DFT results

HgS2O7(11-1) surface in P21/c, no. 14 by r²SCAN → surface energy σ 0.28 J/m²
Fe2Ir3 in R-3m, no. 166 by r²SCAN → total magnetic moment per atom 0.00 μB per atom
CaCoSi2O6 pyroxene, ion: Li, by: interstitial, directions: 1 by r2SCAN+U (on a learned potential's structures, which DFT didn't relax again where its forces were small, with any size correction from that potential's own relaxations) → diffusion barrier of interstitial lithium along the most favourable path 0.549 eV
Hf2WSi2 in P4/mbm by r²SCAN → ρ_calc 12.01 g/cc, E_hull (compound itself excluded from the hull) -8 meV atom⁻¹, E_coh per atom 6.75 eV/atom, D(EF) 0.25 per eV per atom
lutetium(III) telluride in Fddd, no. 70 by r²SCAN → ρ_calc 7.31 g/cc, E_hull (compound itself excluded from the hull) -149 meV atom⁻¹, E_coh per atom 4.65 eV/atom; vs measured: density 7.8 g/cm³ (orthorhombic, 298 K)
MgBe2P2 in P-3m1 by r2SCAN+rVV10 → modulus of rigidity (G) 65 GPa, modulus of elasticity in tension 159 GPa
NdCo12B6 in R-3m, no. 166 by r²SCAN → equilibrium crystal shape (ECS) elongation 1, Wulff shape flatness 1, percentage area of the main crystallographic form in the equilibrium habit 16 %, average surface energy of the equilibrium crystal shape 2.54 J/m², formation energy of a 5 nm nanoparticle -0.053 eV/atom, sphericity Ψ of the equilibrium particle shape 0.98
portlandite (hydrated lime) by HSE06 → computed Eg^dir 6.13 eV
Ba3Co(CN)3 in P63/m, no. 176 by r2SCAN+rVV10 → equilibrium crystal shape (ECS) elongation 1.24, Wulff shape flatness 1, percentage area of the main crystallographic form in the equilibrium habit 67 %, average surface energy of the equilibrium crystal shape 0.67 J/m², formation energy of a 5 nm nanoparticle -0.641 eV/atom, sphericity Ψ of the equilibrium particle shape 0.874
pyrite-type MgSe2 by the study of doping limits (r2SCAN, against HSE06's band edges) → n-type doping limit below the conduction band minimum 0.84 eV, p-type pinning energy relative to the VBM -0.09 eV
CaCuIn2 in Cmcm, no. 63 by r²SCAN → formation energy of the most stable exchange antisite pair 0.80 eV
HfPt4 in I4/m, no. 87 by r²SCAN → formation energy -0.80 eV/atom
Ca2Ga2O5 in Pbca by HSE06 → computed band gap 4.94 eV
Ca2BiF2 in I4/mmm, (102) surface by r²SCAN → molecular H2 adsorption energy (DFT, r2SCAN) -0.08 eV
Sr15HgCo8Nb8O48 in I-4, no. 82 by r2SCAN+U → total magnetic moment per atom 0.00 μB per atom
In4SnTe7 in Pmn21, no. 31 by HSE06 → computed Eg^dir 1.53 eV, computed SOC-corrected band gap 1.43 eV